DFT results

amorphous SiO2 with 4.1 OH per nm², band of the bend of OH bonded to Si (mixed with the motion of the slab's own bonds; Si-O stretch of OH bonded to Si; the 2nd highest in wavenumber of 3 such; one mode per cell) at the reacting site before the step O-H* + SiMe3(NMe2) → O-SiMe2(NMe2)* + CH4, 1.5 nm² cell | r²SCAN+rVV10 (remark: such values missed their lab check in r2SCAN+rVV10; one small patch, and a learned potential made the glass; less sure, as it couples to atoms that were held) | harmonic normal-mode frequency: 870 1/cm